Simulation summary

PBEsol on HSE06 geometries run on ferroelectric orthorhombic HfO2, Zr_Hf–Ta_Hf, charge -1, spin 1, about C1 symmetry, nucleus: Hf with 7 O at 2.05 to 2.23 Å, 3.42 Å from the atom with the most spin (remark: the electron may be partly the host's own) finished: net spin on the atom (in its Voronoi cell) = 0.021 electrons